{"compound": "diaspore (HAlO2)", "space_group": "Pnma", "system": "(110) surface, 6.9 Å film", "method": "PBE+D4", "electron affinity (EA) [eV]": 2.8}
{"compound": "rhombohedral InAlO3(11-20)", "space_group": "R3m", "system": "t_film = 4.9 Å", "method": "DFT-PBEsol", "electron affinity (EA) [eV]": 4.9}
{"compound": "trigonal K2Pb2Si2O7(10-10)", "space_group": "P-3", "system": "t_film = 14.9 Å", "method": "DFT-r2SCAN", "electron affinity (EA) [eV]": 1.4}
{"compound": "monoclinic ordered Ge0.5Sn0.5O2(001)", "space_group": "P21/c", "system": "t_film = 10.3 Å", "method": "revPBE", "electron affinity (EA) [eV]": 5.9}
{"compound": "c-boron nitride(110)", "system": "t_film = 3.8 Å", "method": "revTPSS", "electron affinity (EA) [eV]": 5.8, "lab value": "BN (cubic, F-43m): electron affinity = -0.3 eV"}
{"compound": "monoclinic ordered SnS1.5Se0.5", "space_group": "Cm", "system": "free-standing 2D crystal, 1L nanosheet", "method": "r2SCAN+D3(BJ)", "remark": "doubtful", "electron affinity (EA) [eV]": 5.1}
{"compound": "trigonal titania (TiO2)", "space_group": "P3221", "system": "(10-11) slab, t_film = 3.9 Å", "method": "DFT-HSE06", "electron affinity (EA) [eV]": 4.2, "lab value": "TiO2 (rutile, P42/mnm): electron affinity = 4 eV (single crystal, derived from Au barrier height, assuming effective mass 9 m0, Au Schottky barrier)"}
{"compound": "trigonal WSSe", "space_group": "P-3m1", "system": "free-standing 2D crystal, 5-layer", "method": "HSE06@PBE", "remark": "doubtful", "electron affinity (EA) [eV]": 3.9}
{"compound": "hafnium dioxide (HfO2)", "system": "thin (100)-oriented layer, ca. 10 Å thick, outermost oxygen exchanged for selenium", "method": "DFT-PBE", "electron affinity (EA) [eV]": 4.8}
{"compound": "tetragonal Rb4HCl3(110)", "space_group": "P4/mmm", "system": "t_film = 12.9 Å", "method": "PBE0@PBE", "electron affinity (EA) [eV]": 0.5}
{"compound": "InGaPAs", "space_group": "P3m1", "system": "(11-20) surface, 6.1 Å film", "method": "DFT-r2SCAN", "electron affinity (EA) [eV]": 4.5}
{"compound": "monoclinic ordered W0.25Mo0.75S0.25Se1.75", "space_group": "Cm", "system": "free-standing 2D crystal, 2-layer", "method": "PBE+D3(BJ)", "remark": "doubtful", "electron affinity (EA) [eV]": 4.0}
{"compound": "In2Ga2P3As", "space_group": "R3m", "system": "(11-20) surface, 10.2 Å film", "method": "DFT-HSE06", "electron affinity (EA) [eV]": 3.9}
{"compound": "gallium(III) antimonide-I(110)", "system": "t_film = 4.4 Å", "method": "DFT-HSE06", "electron affinity (EA) [eV]": 3.6, "lab value": "electron affinity = 4.06 eV (single crystal, (110) face, photoelectric threshold minus gap)"}
{"compound": "In5GaS6", "system": "In-site Ge (GeIn) (site 2 of 3) in a sheet, 1 out of 15", "method": "DFT-HSE06", "remark": "doubtful", "electron affinity (EA) [eV]": 4.1}
{"compound": "orthorhombic ordered ZnSe0.6Te0.4(100)", "space_group": "Imm2", "system": "t_film = 4.1 Å", "method": "DFT-PBEsol", "electron affinity (EA) [eV]": 3.2}
{"compound": "zinc-blende Si0.5Ge0.5(110)", "system": "H-passivated thin film, t = 5.9 Å", "method": "PW91", "electron affinity (EA) [eV]": 3.2}
{"compound": "tetragonal In2GaSb3(100)", "space_group": "I-4m2", "system": "t_film = 9.0 Å", "method": "DFT (LDA)", "electron affinity (EA) [eV]": 4.1}
{"compound": "AlN", "space_group": "F-43m", "system": "(110) surface, 9.3 Å film", "method": "DFT-r2SCAN", "electron affinity (EA) [eV]": 2.7, "lab value": "AlN (wurtzite, P63mc): electron affinity = 1.9 eV (298 K)"}
{"compound": "HfTiO4", "space_group": "P21", "system": "(001) surface, 15.1 Å film", "method": "DFT-PBE", "electron affinity (EA) [eV]": 1.8}
{"compound": "monoclinic ordered PtS0.5Se1.5", "space_group": "Pm", "system": "free-standing 2D crystal, 1L nanosheet", "method": "rev-vdW-DF2", "remark": "doubtful", "electron affinity (EA) [eV]": 4.5}
{"compound": "rhombohedral ordered Li3Sb0.5As0.5(10-10)", "space_group": "R-3m", "system": "t_film = 6.5 Å", "method": "HSE06@PBE", "electron affinity (EA) [eV]": 2.6}
{"compound": "trigonal ordered Mg0.5Zn0.5Se(11-20)", "space_group": "P3m1", "system": "t_film = 4.1 Å", "method": "HSE06@PBE", "electron affinity (EA) [eV]": 3.0}
{"compound": "tetragonal In2GaAs3(100)", "space_group": "I-4m2", "system": "t_film = 6.3 Å", "method": "DFT (LDA)", "electron affinity (EA) [eV]": 4.9}
{"compound": "trigonal InGa2As3(11-20)", "space_group": "P3m1", "system": "t_film = 8.3 Å", "method": "vdW-DF-cx", "electron affinity (EA) [eV]": 3.9}
{"compound": "MoSeTe", "space_group": "C2/m", "system": "sheet, 1 layer", "method": "HSE06@PBE", "electron affinity (EA) [eV]": 3.5}
{"compound": "orthorhombic TiSnS4(110)", "space_group": "Imma", "system": "t_film = 10.0 Å", "method": "DFT-HSE06", "electron affinity (EA) [eV]": 5.1}
{"compound": "potassium iodide (KI)", "system": "thin (001)-oriented layer, ca. 11 Å thick, outermost potassium exchanged for cesium", "method": "HSE06@PBE", "electron affinity (EA) [eV]": 1.0}
{"compound": "trigonal Ga2AsBi(11-20)", "space_group": "P3m1", "system": "t_film = 6.5 Å", "method": "PBEsol+D3(BJ)", "electron affinity (EA) [eV]": 4.4}
{"compound": "rhombohedral PbSnTe2(11-20)", "space_group": "R-3m", "system": "t_film = 9.0 Å", "method": "DFT-PBE", "electron affinity (EA) [eV]": 3.9}
{"compound": "trigonal ordered Sn0.25Si0.75(10-10)", "space_group": "P-3m1", "system": "H-passivated thin film, t = 10.5 Å", "method": "revTPSS", "electron affinity (EA) [eV]": 4.0}
{"compound": "Cs4PF", "space_group": "Pmn21", "system": "(100) surface, 5.7 Å film", "method": "WC", "electron affinity (EA) [eV]": 0.4}